DFT results

r2SCAN+SOC gives the rhombohedral Sn4SbP2 (10-11) surface in R-3m (d_slab = 10.5 Å) a density of states within about 0.2 eV of the Fermi level of 0.371 states/eV per atom.

BEEF-vdW predicts that the tetragonal Ta4Ir (100) surface in I4/m (d_slab = 7.1 Å) has a density of states within about 0.2 eV of the Fermi level of 0.927 states/eV per atom.

PBEsol gives the (10-10) surface of Zr3Ni4Si2 in P-62m (21.8 Å film) a density of states within about 0.2 eV of the Fermi level of 0.946 states/eV per atom.

PBEsol gives the monoclinic Pd2AsTe (100) surface in P2_1/c (d_slab = 8.1 Å) a density of states within about 0.2 eV of the Fermi level of 0.439 states/eV per atom.

r²SCAN gives the orthorhombic Ba3Sr2Pt (100) surface in Immm (d_slab = 8.8 Å) a density of states within about 0.2 eV of the Fermi level of 0.942 states/eV per atom.

r²SCAN gives the rhombohedral Pd3AuSb8 (0001) surface in R-3 (d_slab = 7.5 Å) a density of states within about 0.2 eV of the Fermi level of 0.589 states/eV per atom.

r²SCAN predicts that the (100) surface of Y4Sc3 in I4/mmm (8.5 Å film) has a density of states within about 0.2 eV of the Fermi level of 1.578 states/eV per atom.

r²SCAN predicts that the orthorhombic LiO3 (010) surface in Imm2 (d_slab = 5.0 Å) has a density of states within about 0.2 eV of the Fermi level of 0.190 states/eV per atom.

r²SCAN gives the (110) surface of ScRh4 in I4/m (8.6 Å film) a density of states within about 0.2 eV of the Fermi level of 1.476 states/eV per atom.

PBEsol gives tetragonal PdSe in P4_2/mmc a density of states within about 0.2 eV of the Fermi level of 0.353 states/eV per atom and a mean Fermi velocity of 2.448 10⁵ m/s.

LDA predicts that Sc2IrCo in Fm-3m has a density of states within about 0.2 eV of the Fermi level of 0.424 states/eV per atom, a mean Fermi velocity of 3.909 10⁵ m/s, a spin polarisation near the Fermi level of 14.25 % and a largest spin moment on one atom of 0.201 μB.

HSE06 predicts that the tetragonal V5S4 (101) surface in I4/m (d_slab = 11.8 Å) has a density of states within about 0.2 eV of the Fermi level of 0.346 states/eV per atom.

HSE03 gives tetragonal Ba2ScO4 in I4/mmm a density of states within about 0.2 eV of the Fermi level of 0.891 states/eV per atom.

HSE06 predicts that the (101) surface of Co2PtNi2Al5 in P4/mmm (5.5 Å film) has a density of states within about 0.2 eV of the Fermi level of 0.236 states/eV per atom, a spin polarisation near the Fermi level of -7.30 % and a largest spin moment on one atom of 1.849 μB.

LDA gives the tetragonal ScPt2In (110) surface in P4/mmm (d_slab = 17.0 Å) a density of states within about 0.2 eV of the Fermi level of 0.431 states/eV per atom.

PBEsol gives the tetragonal Ni8Cu (110) surface in I4/mmm (d_slab = 10.4 Å) a density of states within about 0.2 eV of the Fermi level of 1.679 states/eV per atom, a spin polarisation near the Fermi level of -78.30 % and a largest spin moment on one atom of 0.727 μB.

LDA predicts that the tetragonal AuAl (001) surface in P4/nmm (d_slab = 10.5 Å) (remark: doubtful) has a density of states within about 0.2 eV of the Fermi level of 0.298 states/eV per atom.

r2SCAN+SOC predicts that the tetragonal SrIr2In2 (100) surface in I4/mmm (d_slab = 4.5 Å) (remark: doubtful) has a density of states within about 0.2 eV of the Fermi level of 0.577 states/eV per atom.

PBEsol gives the (100) surface of CoCu4Al5 in C2/m (20.0 Å film) a density of states within about 0.2 eV of the Fermi level of 0.390 states/eV per atom.

r²SCAN gives tetragonal Ir4Rh3 in I4/mmm a density of states within about 0.2 eV of the Fermi level of 0.965 states/eV per atom.

HSE06 predicts that the monoclinic VHf2NbC4 (010) surface in C2/m (d_slab = 4.7 Å) has a density of states within about 0.2 eV of the Fermi level of 0.329 states/eV per atom.

BEEF-vdW predicts that orthorhombic Ba2IrO3 in Immm has a density of states within about 0.2 eV of the Fermi level of 0.285 states/eV per atom.

vdW-DF3-opt1 predicts that monoclinic LaY2Ni4Zn2 in C2/m has a density of states within about 0.2 eV of the Fermi level of 0.733 states/eV per atom.

LDA predicts that orthorhombic V5Cu in Cmmm has a density of states within about 0.2 eV of the Fermi level of 1.217 states/eV per atom.

r2SCAN+rVV10 predicts that the tetragonal Zr4CuGa (101) surface in P4/mcc (d_slab = 4.1 Å) has a density of states within about 0.2 eV of the Fermi level of 1.142 states/eV per atom.

PBEsol predicts that the tetragonal Nb2Rh (101) surface in I4/mcm (d_slab = 10.0 Å) has a density of states within about 0.2 eV of the Fermi level of 1.159 states/eV per atom.

LDA predicts that the rock-salt PuTe (110) surface (d_slab = 10.9 Å) has a density of states within about 0.2 eV of the Fermi level of 4.592 states/eV per atom, a spin polarisation near the Fermi level of 94.29 % and a largest spin moment on one atom of 5.319 μB.

HSE06 gives the (001) surface of ScZrCoSi2 in C2/m (8.2 Å film) a density of states within about 0.2 eV of the Fermi level of 0.657 states/eV per atom.

r²SCAN predicts that the trigonal Nb4V2C3 (10-10) surface in P31m (d_slab = 13.7 Å) has a density of states within about 0.2 eV of the Fermi level of 0.565 states/eV per atom.

HSE06 gives the (001) surface of Ti3Nb2C4 in C2/m (19.6 Å film) a density of states within about 0.2 eV of the Fermi level of 0.343 states/eV per atom.

vdW-DF predicts that a (001) slab of MoNiB2 (≈13-Å-thick layer with the outermost Ni substituted by Ir, indices in the ordered crystal's lattice basis) has a density of states within about 0.2 eV of the Fermi level of 0.391 states/eV per atom.

PBEsol predicts that the (100) surface of ZrNbSb in Pnma (3.7 Å film) (remark: doubtful) has a density of states within about 0.2 eV of the Fermi level of 1.143 states/eV per atom.